Formula	Case	Functional	Remark	Result
amorphous InGaZnO4 of low density (5.53 g/cm³)	O atom (bonded to 1 In and 2 Ga; 3.46 Å from the defect) at an O vacancy (charge 0; the missing O was bonded to 1 Ga and 2 Zn; nearest metals Ga at 1.4 Å, Zn at 1.8 Å, Ga at 2.9 Å, Zn at 3.1 Å and Ga at 3.8 Å)	r2SCAN	such values missed their lab check; a learned potential made the glass	electric quadrupole coupling constant C_Q of the O-17 nucleus 5.47 MHz; EFG asymmetry parameter η 0.15
SiO2 (amorphous, densified)	one HF molecule, at one supercell's bottleneck, ringed by 6 Si and 6 O atoms and centred 1.8 Å from the nearest atom of the empty host, with a closest H–O contact of 1.38 Å	r²SCAN+rVV10	the glass is a bond-switching model	distance covered in the barrier-crossing hop 3.7 angstrom; maximum net displacement of a glass atom in the jump over the barrier 0.5 angstrom; energy barrier for that single jump from its higher-energy side at coarser settings 1.15 eV; saddle-point energy of that single hop relative to its lower-energy endpoint (lower-precision settings) 1.17 eV